Compound  Functional  Remark  Hopping diffusion barrier in the easiest direction [eV]
single Ru adatom on a 1-ML pseudomorphic Nb overlayer on Mo(110)  RPBE  not checked against measurements; the added element's arrangement is assumed  0.563
single Mo adatom on Ru(0001) with Pt in a quarter of its top layer  DFT (PBEsol)  not checked against measurements; the added element's arrangement is assumed  1.147
lone W adatom on a double pseudomorphic Ta layer supported on W(110)  RPBE  not checked against measurements; the added element's arrangement is assumed  0.659
isolated Cu adatom on Co(0001) under 1.5% biaxial tensile strain  RPBE  not checked against measurements  0.065